bare TiN(100), (1,3-cyclohexadiene)(p-cymene)ruthenium adsorbed on a full inhibitor layer of bis(dimethylamino)dimethylsilane (bound by SiMe2(NMe2)2 → SiC4H12N* + C2H6N*; 1.1 per nm²), 1.78 nm² cell; r2SCAN+rVV10; shortest H–Ti distance between the molecule and the surface (H in the molecule, Ti in the surface) 2.97 Å; precursor Ru height above the top non-hydrogen atom of the undisturbed layer 2.9 Å; net QTAIM (Bader) charge of the adsorbed species -0.03 e